GaInPAs, (11-20)-oriented slab, thickness ≈ 8 Å, indices referred to the ordered cell, Sb substituted for the outermost As
functional: HSE06@PBE
conduction band minimum below the vacuum level: 3.5 eV

MoWS4, In on the Mo site (InMo) in a sheet, with 16.7% indium and +1% equibiaxial strain in the sheet plane
functional: DFT-PBE
conduction band minimum below the vacuum level: 5.2 eV

GaIn5As6(010) surface in Cm, 13.0 Å slab
functional: DFT-r2SCAN
conduction band minimum below the vacuum level: 4.3 eV

CsNC(010) surface in Amm2, 11.5 Å slab
functional: DFT-PBEsol
conduction band minimum below the vacuum level: 1.5 eV

wurtzite CdSe(10-10) surface in P63mc, 11.2 Å slab
functional: optB88-vdW
conduction band minimum below the vacuum level: 4.8 eV
observed: CdSe (wurtzite, P63mc): electron affinity 4.95 eV (300 K)

ZnAs in Pbca, (001) surface, 11.5 Å film
functional: HSE06@PBE
conduction band minimum below the vacuum level: 4.0 eV

GaInSe2 in Pm, two-dimensional structure, 1-layer-thick film
functional: rVV10
conduction band minimum below the vacuum level: 4.4 eV

alpha-quartz SiO2(0001) surface in P3221, 18.4 Å slab
functional: HSE06@PBE
conduction band minimum below the vacuum level: 4.3 eV
observed: SiO2 (amorphous): electron affinity 0.9 eV (298 K)

InBP2(11-20) surface in R3m, 3.6 Å slab
functional: DFT-PBEsol
conduction band minimum below the vacuum level: 4.2 eV

HgCd2Cl6 in C2/m, two-dimensional structure, 2 monolayers
functional: HSE06@PBE
conduction band minimum below the vacuum level: 4.6 eV

Pt2SnS2Te4, two-dimensional structure
functional: DFT-r2SCAN
conduction band minimum below the vacuum level: 4.3 eV

Ga2PAs(100) surface in C2/m, 13.1 Å slab
functional: PBE+D3
conduction band minimum below the vacuum level: 4.5 eV

SnGe2(100) surface in C2/m, H-passivated thin film, t = 6.3 Å
functional: PBE+D3(BJ)
conduction band minimum below the vacuum level: 3.9 eV

Hg4CdS5(100) surface in Imm2, 8.3 Å slab
functional: DFT-PBEsol
conduction band minimum below the vacuum level: 4.8 eV

NiSnBr6 in R3, sheet, 2 layers
functional: PW91
conduction band minimum below the vacuum level: 5.2 eV

γ-CuBr(110) surface, 11.8 Å slab
functional: DFT-PBEsol
remark: doubtful: the cells may differ in a second way, such as a distortion that only some of them made, so their differences needn't come from the stated change
conduction band minimum below the vacuum level: 4.0 eV

rhombohedral SbI3, two-dimensional structure, 1-layer-thick film
functional: DFT (LDA)
conduction band minimum below the vacuum level: 3.9 eV

HfPtS4 in C2/m, sheet, 2 layers
functional: HSE06@PBE
conduction band minimum below the vacuum level: 5.0 eV

Pt2SnSe6 in C2/m, two-dimensional structure, 2 monolayers
functional: PBE+D3(BJ)
conduction band minimum below the vacuum level: 4.7 eV

baddeleyite-type TiO2(001) surface, 9.9 Å slab
functional: DFT-PBE
conduction band minimum below the vacuum level: 4.9 eV
observed: TiO2 (phase not stated): electron affinity 4 eV

PbSb2O6-type SrSb2O6 in P-31m, (10-11) surface, 3.5 Å film
functional: DFT-PBEsol
conduction band minimum below the vacuum level: 4.5 eV

InCuTe2(110) surface in I-42d, 8.7 Å slab
functional: DFT-PBEsol
conduction band minimum below the vacuum level: 4.0 eV

CuCrS2 in R3m, (11-20) surface, 6.9 Å film
functional: SCAN
conduction band minimum below the vacuum level: 4.9 eV

SnMg2S3(010) surface in Immm, 8.2 Å slab
functional: DFT-PBEsol
conduction band minimum below the vacuum level: 3.4 eV